Computed values

Compound & Case & Method & Remark & Energy of the transition state relative to the neutral passivated site alone and a hole at the valence edge of 4H-SiC [eV] & Energy of the final state relative to the neutral passivated site alone and a hole at the valence edge of 4H-SiC [eV] \\
\hline
a Si dangling bond (backed by two C and one N) near the interface of nitrided SiO2 on 4H-SiC(11-20) & 0.6 Å into the 4H-SiC from interface 2, total charge +1, reaction: Si-H → bare Si + H in a nearby bond & HSE06 hybrid DFT & one path at one site in one model; the bonds that change differ from those named; an end point may not be fully relaxed; this method missed its lab check & 2.06 & 1.84 \\